DFT results

PET-OMAD-S (machine-learned potential) gives substitutional Ga on the Ir site in calcium iridate (CaIrO3) [P6322] (1/6 substitution) a substitution energy of -2.41 eV.